Computed values

According to WC, Cu2GeNiS4 (Fmm2, No. 42) (remark: doubtful) has a maximum spin magnetic moment on a single atom of 0.176 Bohr magnetons.
At the rev-vdW-DF2 level, neutral Br_i in Br6NiTc (P-31m, No. 162) (24 atoms/cell) (remark: doubtful: the run may have ended in a false, metastable or unconverged electronic or spin state) shows a maximum spin magnetic moment on a single atom of 1.190 Bohr magnetons.
According to BEEF-vdW, a Cl6K2Pu(110) slab (C2/m, No. 12) (17.6 Å thick) has a maximum spin magnetic moment on a single atom of 4.332 Bohr magnetons.
At the DFT (PBEsol) level, MgMnSeTe (Pmm2, No. 25) shows a maximum spin magnetic moment on a single atom of 4.255 Bohr magnetons, an E_MCA (positive: easy axis, negative: easy plane) of 0.041 meV/atom, a K_MCA (> 0 for an easy axis) of 0.234 MJ/m³, a M_orb for the most magnetic atomic species of 0.021 Bohr magnetons and a mixing energy relative to MgMnTe2 and MgMnSe2 in the P-4m2 structure of 13.08 meV/atom.
At the r2SCAN meta-GGA level, Nb_Co in CoO2Pt delafossite (1 out of 7) shows a maximum spin magnetic moment on a single atom of 0.283 Bohr magnetons.
According to HLE16, Ge_Sb in Ba2O6SbSc (Fm-3m, No. 225) (1 out of 4) has a maximum spin magnetic moment on a single atom of 0.133 Bohr magnetons.
At the rev-vdW-DF2 level, Sr_K in CsK2O8P2Sc (P-3m1, No. 164) (1 out of 4) shows a maximum spin magnetic moment on a single atom of 0.503 Bohr magnetons.
According to DFT (PBEsol), Cl6GeMnTl2 (R-3, No. 148) (remark: not the ground state) has a maximum spin magnetic moment on a single atom of 4.346 Bohr magnetons.